DFT results

| formula | symmetry | method | remark | result |
|---|---|---|---|---|
| cubic lithium chloride (100) on a rhombohedral LiRhO2(0001) substrate | - | r²SCAN+rVV10 | - | work of separation per unit area 0.606 J m-2; shortest film–substrate distance 1.94 angstrom; interface dipole barrier 1.82 eV |
| Nb2CS2–monolayer gallium telluride interface | - | r²SCAN+rVV10 with HSE06 band edges | this method failed a lab check: a barrier's change between two contacts, against spectra | n-SBH 1.78 eV; p-SBH 0.346 eV |
| calcium iodide/WSSe vdW heterojunction | - | r²SCAN+rVV10 | - | binding energy per unit area 11.5 meV/Å²; vdW gap width 3.71 angstrom; interfacial dipole step ΔV -0.0600 eV |
| hexagonal aluminum nitride (11-20) on a tetragonal CsAuCl3(001) substrate | - | r²SCAN+rVV10 | - | work of separation per unit area 0.293 J m-2; shortest film–substrate distance 2.39 angstrom; interface dipole barrier 1.49 eV |
| Pm-3m VRh3(111) on P-31m SrSb2O6(11-20) | - | r²SCAN+rVV10 | this method failed a lab check: work of separation | work of separation per unit area 2.92 J m-2 |
| tantalum nitride (10-11) [P-62m] on a tetragonal barium peroxide (001) substrate | - | r²SCAN+rVV10 | - | shortest film–substrate distance 1.94 angstrom; interface dipole barrier -0.465 eV |
| fcc aluminum(111)/rhombohedral Ba3As2O8(0001) stack | - | r²SCAN+rVV10 with HSE06 band edges | this method failed a lab check: a barrier's change between two metals on one substrate | n-SBH 1.21 eV; p-SBH 5.06 eV |
| cubic lanthanum phosphide (100) on a cubic indium phosphide (100) substrate | - | r²SCAN+rVV10 | - | shortest film–substrate distance 2.15 angstrom; interface dipole barrier -2.59 eV |
| Fm-3m TiN(100) on F-43m ScNiBi(110) | - | r²SCAN+rVV10 | this method failed a lab check: work of separation | work of separation per unit area 1.32 J m-2 |
| C15 NdMg2(110) on a fcc copper(111) substrate, fit 3 | - | r²SCAN+rVV10 | - | work of separation per unit area 2.46 J m-2; shortest film–substrate distance 2.57 angstrom; ΔΦ (film relative to the substrate) -1.71 eV |
| amorphous Hf0.7Si0.3O2 on 4H-SiC | - | r²SCAN with hybrid band edges | a learned potential made the glass | hole barrier height 2.46 eV |
| Al0.8125Ga0.1875As/AlAs on GaAs(110) | - | HSE06 with spin–orbit coupling | - | Ec(second layer) - Ec(first layer) -0.102 eV; Ev(first layer) - Ev(second layer) 0.110 eV; calculated Eg(first layer) 1.96 eV; calculated Eg(second layer) 1.97 eV |
| vanadium/InAlP2(110) Schottky junction | - | r²SCAN with HSE06 band edges | this method failed a lab check: a barrier's change between two contacts on one III–V crystal; this method failed a lab check: a barrier's change between two nitrides or other such compounds on Si or Ge | n-SBH 1.19 eV; p-SBH 1.04 eV |
| trigonal silicon nitride (10-10) on top of monoclinic Bi2In4S9(100), fit 2 | - | r²SCAN+rVV10 with HSE06 band edges | - | Ev(film) - Ev(substrate) 1.18 eV; Ec(film) - Ec(substrate) 5.02 eV |
| gallium(II) sulfide/molybdenum ditelluride vdW heterojunction | - | r²SCAN+rVV10 with HSE06 band edges | - | Ec(top layer) - Ec(bottom layer) 0.180 eV |
| hexagonal Nb4AlC3(0001) on a tetragonal AlGaAs2(100) [zincblende (110)] substrate | - | r²SCAN+rVV10 | - | shortest film–substrate distance 2.58 angstrom; interface dipole barrier 0.249 eV |
| cubic titanium nitride (100) on an orthorhombic yttrium orthoaluminate (001) substrate | - | r²SCAN+rVV10 | - | shortest film–substrate distance 2.02 angstrom; interface dipole barrier -0.223 eV |
| film of BaCo on a-ZrO2 | - | r2SCAN | a learned potential made the glass; this method failed a lab check: effective work function on HfO₂ | EWF 3.55 eV |
| P6422 TaSi2(10-10) on P42/nmc Nb4O5(100), fit 2 | - | r²SCAN+rVV10 | - | work of separation per unit area 3.49 J m-2; shortest film–substrate distance 1.71 angstrom; ΔΦ (film relative to the substrate) -0.414 eV |
| AlAs/GaAs0.875P0.125 on GaAs0.875Sb0.125(001) | - | HSE06 with spin–orbit coupling | - | Ec(second layer) - Ec(first layer) -0.0997 eV; Ev(first layer) - Ev(second layer) -0.576 eV; calculated Eg(first layer) 1.93 eV; calculated Eg(second layer) 1.25 eV |
| film of TiSi3 on a-HfO2 | - | r2SCAN | a learned potential made the glass; this method failed a lab check: effective work function on HfO₂ | EWF 3.82 eV |
| tetragonal Zr4MnCu intermetallic | P4/mmm, No. 123 | r2SCAN | - | bulk modulus K 97 GPa |
| Cmcm YSi(111) on P42/mnm ZnF2(110) | - | r²SCAN+rVV10 | - | shortest film–substrate distance 2.25 angstrom; interface dipole barrier -0.843 eV |
| bcc lithium(100) on a hexagonal Nb5N6(10-10) substrate | - | r²SCAN+rVV10 | - | work of separation per unit area 2.79 J m-2; shortest film–substrate distance 1.93 angstrom; ΔΦ (film relative to the substrate) -0.778 eV |